Simulation summary

With LDA + Kubo-Greenwood on PBEsol geometries, we obtain for random substitution of carbon by nitrogen in TiC [Fm3̄m] (c = 5.8/100 per lattice site, or 12% relative to C sites only, static ions, directional average) (remark: not checked against measurements; over 15% unsure, as the sampled cells differ; the extrapolation to zero broadening is over 20% unsure; unreliable and perhaps mostly an artifact, as the method gives even the perfect crystal a sizable resistivity) a residual resistivity ρ0 of 16.6 μΩ·cm and a residual resistivity per unit defect concentration of 2.9 μΩ cm per % of sites.